Task: estimate the HSE06 hybrid DFT result for B₂PSb in R3m, #160 (ε_[0001] = +0.5%, uniaxial).
Answer: computed Eg (direct) 1.737 eV

Task: estimate the GGA-PBEsol result for Ba4H4At3Cl in I4mm.
Answer: computed Eg (direct) 2.689 eV

Q: What does DFT-LDA give for ScAgSe2 in C2/m?
A: The computed Eg (direct) is 1.081 eV.

Q: What does HSE06 hybrid DFT give for the beryllium mercury zinc telluride Be₂HgZnTe₄ in P3m1, #156?
A: The computed Eg (direct) is 1.528 eV.